Computed values

When C15H12ClNO5 (space group P-1, no. 2) is calculated with r2SCAN+rVV10 shifted to the HSE06 gap, the lowest photon energy with direct absorption coefficient α_dir ≥ 1 μm⁻¹ is 3.35 eV, the calculated blueshift of the absorption onset from the bandgap is 0.00 eV, the lowest photon energy with direct absorption coefficient α_dir ≥ 10 μm⁻¹ is 3.88 eV, the direct absorption coefficient at 589 nm is 0.00 per μm and the limiting efficiency of a 0.5-micrometre-thick solar cell based on the direct absorption spectrum is 2.0 %. When the Hf-Cr-Pd compound Hf2CrPd9 (space group P4/mmm, no. 123) is calculated with DFT-r2SCAN, the N(E_F) is 0.40 per eV per atom. We ran DFT-r2SCAN on the Sr-Ca-La-Ag compound SrCa2LaAg4 (space group R-3m, no. 166) and found that its ratio of absorption cross-section to particle volume for a small sphere suspended in water at wavelengths of 400 to 700 nm is 35 μm²/μm³ and its ratio of absorption cross-section to particle volume for a small sphere suspended in water at wavelengths of 700 to 1350 nm is 12 μm²/μm³. When the thallium calcium magnesium chloride Tl2CaMgCl6 (space group C2/m, no. 12) is calculated with r2SCAN+rVV10, the EFG tensor eigenvalue V_zz for Tl is -3.86 ×10²¹ V/m², the asymmetry parameter η of the Tl EFG tensor is 0.24, the EFG tensor eigenvalue V_zz for Ca is 0.55 ×10²¹ V/m², the asymmetry parameter η of the Ca EFG tensor is 0.50, the abs(C_Q) for Ca is 0.547 MHz and the highest nuclear quadrupole resonance frequency of calcium is 0.114 MHz. We ran r2SCAN+rVV10 on Sr2CaCl6 (space group P42/mnm) and found that its mean net atomic charge of Sr from Bader analysis is 1.64 e, its mean net atomic charge of Ca from Bader analysis is 1.62 e and its mean net atomic charge of Cl from Bader analysis is -0.82 e. When Ba8CoTi3Si8O32 (space group P4, no. 75) is calculated with r2SCAN+U, the average Bader volume per Ba atom is 24.5 Å3, the average Bader volume per Co atom is 8.3 Å3, the average Bader volume per Ti atom is 7.8 Å3, the average Bader volume per Si atom is 2.8 Å3 and the average Bader volume per O atom is 16.0 Å3. When the scandium titanium phosphide Sc2TiP3 (space group C2/m, no. 12) is calculated with DFT-r2SCAN, the absorptive part of the interband relative permittivity at 0.5 eV is 21, the absorptive part of the interband relative permittivity at 0.75 eV is 13, the absorptive part of the interband relative permittivity at 1 eV is 11, the absorptive part of the interband relative permittivity at 1.25 eV is 10, the absorptive part of the interband relative permittivity at 1.5 eV is 11 and the absorptive part of the interband relative permittivity at 2 eV is 13. We ran DFT-r2SCAN on the V-Mn-Rh compound VMn2Rh3 (space group Pmmm, no. 47) and found that its 3d-projected local density of states at the Fermi level per eV per vanadium atom is 0.82, its 3d-projected local density of states at the Fermi level per eV per manganese atom is 0.28 and its 4d-projected local density of states at the Fermi level per eV per rhodium atom is 0.48.